{"formula": "B2NP", "sg": "P-4m2", "case": "+1.2% biaxial strain in the (110) plane", "xc": "PET-OMat-S (machine-learned potential)", "average lattice thermal conductivity at 300 K [W/m·K]": 58.83, "basal-plane (⊥ c) lattice thermal conductivity at T = 300 K [W/m·K]": 62.60, "lattice thermal conductivity κL along c at 300 K [W/m·K]": 51.29, "mean phonon thermal conductivity κph at 300 K, excluding phonon-isotope scattering [W/m·K]": 61.77}
{"formula": "B3 ZnO", "xc": "PET-MAD-S 1.6 (machine-learned potential)", "average lattice thermal conductivity at 300 K [W/m·K]": 63.90, "mean phonon thermal conductivity κph at 300 K, excluding phonon-isotope scattering [W/m·K]": 72.22, "lab value": "ZnO (wurtzite, P63mc): thermal conductivity = 0.54 W/(cm K) (300 K)"}
{"formula": "cubic CdTe", "xc": "PBEsol", "average lattice thermal conductivity at 300 K [W/m·K]": 6.633, "mean phonon thermal conductivity κph at 300 K, excluding phonon-isotope scattering [W/m·K]": 6.795, "lab value": "thermal conductivity = 0.06 W/(cm K) (298 K, approximate value)"}
{"formula": "In2BiSb", "sg": "P-4m2", "xc": "PET-OMat-S (machine-learned potential)", "average lattice thermal conductivity at 300 K [W/m·K]": 3.888, "basal-plane (⊥ c) lattice thermal conductivity at T = 300 K [W/m·K]": 3.971, "lattice thermal conductivity κL along c at 300 K [W/m·K]": 3.719, "mean phonon thermal conductivity κph at 300 K, excluding phonon-isotope scattering [W/m·K]": 3.891}
{"formula": "ordered Ga0.5Al0.5N", "sg": "R-3m", "case": "at 4.5 GPa", "xc": "r2SCAN", "remark": "doubtful", "average lattice thermal conductivity at 300 K [W/m·K]": 24.52, "basal-plane (⊥ c) lattice thermal conductivity at T = 300 K [W/m·K]": 24.41, "lattice thermal conductivity κL along c at 300 K [W/m·K]": 24.74, "mean phonon thermal conductivity κph at 300 K, excluding phonon-isotope scattering [W/m·K]": 24.75}
{"formula": "SnPbTi2O6", "sg": "I4mm", "xc": "PBEsol", "remark": "doubtful: two programs disagree under PBEsol", "average lattice thermal conductivity at 300 K [W/m·K]": 3.292, "basal-plane (⊥ c) lattice thermal conductivity at T = 300 K [W/m·K]": 3.897, "mean phonon thermal conductivity κph at 300 K, excluding phonon-isotope scattering [W/m·K]": 3.302}
{"formula": "BeZnSe2", "sg": "I-42d", "xc": "PET-MAD-S 1.6 (machine-learned potential)", "average lattice thermal conductivity at 300 K [W/m·K]": 17.79, "basal-plane (⊥ c) lattice thermal conductivity at T = 300 K [W/m·K]": 18.04, "lattice thermal conductivity κL along c at 300 K [W/m·K]": 17.30, "mean phonon thermal conductivity κph at 300 K, excluding phonon-isotope scattering [W/m·K]": 19.27}
{"formula": "ordered Cd0.5Hg0.5S", "sg": "P3m1", "case": "3 + 3 superlattice", "xc": "PET-OMAD-S+D3(BJ) (machine-learned potential)", "average lattice thermal conductivity at 300 K [W/m·K]": 1.219, "basal-plane (⊥ c) lattice thermal conductivity at T = 300 K [W/m·K]": 1.478, "lattice thermal conductivity κL along c at 300 K [W/m·K]": 0.702, "mean phonon thermal conductivity κph at 300 K, excluding phonon-isotope scattering [W/m·K]": 1.239}
{"formula": "coloradoite (HgTe)", "case": "+1% biaxial strain in the (110) plane", "xc": "r2SCAN", "remark": "doubtful", "average lattice thermal conductivity at 300 K [W/m·K]": 1.351, "mean phonon thermal conductivity κph at 300 K, excluding phonon-isotope scattering [W/m·K]": 1.353, "lab value": "HgTe (F-43m): thermal conductivity = 2 W/(m K) (298 K, undoped)"}
{"formula": "ordered MgSe0.5S0.5", "sg": "P-4m2", "case": "2 + 2 superlattice", "xc": "PET-OMat-S (machine-learned potential)", "average lattice thermal conductivity at 300 K [W/m·K]": 12.45, "basal-plane (⊥ c) lattice thermal conductivity at T = 300 K [W/m·K]": 14.17, "lattice thermal conductivity κL along c at 300 K [W/m·K]": 9.001, "mean phonon thermal conductivity κph at 300 K, excluding phonon-isotope scattering [W/m·K]": 13.04}
{"formula": "Al2O3", "sg": "P63/mmc", "xc": "PET-OMat-S (machine-learned potential)", "average lattice thermal conductivity at 300 K [W/m·K]": 12.84, "basal-plane (⊥ c) lattice thermal conductivity at T = 300 K [W/m·K]": 12.73, "lattice thermal conductivity κL along c at 300 K [W/m·K]": 13.06, "mean phonon thermal conductivity κph at 300 K, excluding phonon-isotope scattering [W/m·K]": 12.85, "lab value": "Al2O3 (corundum, R-3c): thermal conductivity = 0.3 W/(cm K) (in the basal plane, 298 K); Al2O3 (hexagonal, R-3c): thermal conductivity = 30 W/(m K); Al2O3 (sapphire, R-3c): thermal conductivity = 32.5 W/(m K) (single crystal, along c, 298 K)"}
{"formula": "GaAl2As2Sb", "sg": "I-4m2", "case": "+2.25% uniaxial strain along [100]", "xc": "PET-OMat-S (machine-learned potential)", "average lattice thermal conductivity at 300 K [W/m·K]": 24.59, "basal-plane (⊥ c) lattice thermal conductivity at T = 300 K [W/m·K]": 27.58, "mean phonon thermal conductivity κph at 300 K, excluding phonon-isotope scattering [W/m·K]": 24.95}